Calculations on Mo₂S₃ (space group #11) with r²SCAN yield a highest mode slope of 1.9 cm-1/GPa, a highest mode Gruneisen parameter of 0.43, a least Gruneisen parameter of modes from 50 cm-1 of 0.32 and a bulk modulus of 105 GPa.